At the DFT-LDA level, tetragonal TaGa intermetallic (P4/mmm) shows a density of states within about 0.2 eV of the Fermi level of 0.431 states/eV per atom and a mean Fermi velocity of 6.453 10⁵ m/s.
According to MACE-MPA-0 (machine-learned potential), monoclinic zirconium niobium molybdenum nitride (ZrNbMoN3) (P21/m) (ε_[001] = -1%, uniaxial) (remark: doubtful: it relaxed to a cell whose proportions differ from the given one's by over 8%) has an energy relative to the unstrained cell of 1.061 meV/atom and a uniaxial stress, positive in tension of -3.018 GPa.
According to GGA-PBEsol, orthorhombic Nb2W3 intermetallic (Fmmm) (biaxial ε∥ = -1.5%, (001) plane) has a longest distance from W to its first shell of neighbours of 3.213 Å and a strain normal to the (001) plane of 1.485 %.
According to PET-MAD-S 1.6 (machine-learned potential), trigonal VTa2CN2 (P3m1) has a shear modulus (Hill average) of 211.0 GPa, a Young's modulus (Hill average) of 506.7 GPa, an elastic constant C11 of 561.0 GPa, an elastic constant C12 of 126.9 GPa, an elastic constant C13 of 108.2 GPa and an elastic constant C33 of 746.8 GPa.